First-principles data

RuGe<sub>2</sub> (C2/m, no. 12), +0.5% strain applied along the [100] axis
functional: DFT (PBEsol)
calculated band gap: 0.0 eV